At the PBEsol level, Nᵢ× in wurtzite GaN [P6₃mc, no. 186] (N-rich environment, 36 atoms per supercell) shows a defect formation enthalpy ΔHf of 4.6 eV.
According to r²SCAN, v_Cl× in InCl [Cmcm, no. 63] (24 atoms/cell) has a computed widest gap in the density of states around EF of 1.163 eV and a computed energy separation between the highest filled and lowest empty states of 0.000 eV.
At the PBE+D3(BJ) level, Hf_Zr in ZrCl₃ [P6₃/mcm, no. 193] (on 1 of 6 sublattice sites) shows a substitution energy of 0.2 eV.
At the PBEsol level, Al_Cd in MgCdSn₂O₆ [R3, no. 146] (on 1 of 4 sublattice sites) shows a substitution energy of -2.6 eV.
At the PBE level, C_N (site 4 of 4) in Ge₃Si₃N₈ [Imm2, no. 44] (on 1 of 16 sublattice sites) (remark: doubtful) shows a total spin magnetic moment of the cell of 0.500 μ_B and a largest on-site spin moment of 0.078 μ_B.
At the PBEsol level, a (0 1 0)-oriented surface of orthorhombic Mo₂C (slab thickness = 12.0 Å) shows an electronic density of states near the Fermi level (within about 0.2 eV) of 0.624 states/eV per atom.
At the PBE+U level, Li₄CuCoO₄ [P2/m, no. 10] shows a largest on-site spin moment of 0.880 μ_B.
According to HSE06@PBE, a (0 0 1)-oriented surface of GeSi₂ [C2/m, no. 12] (10.1 Å layer with hydrogen surface passivation) has an ionization energy of 5.3 eV.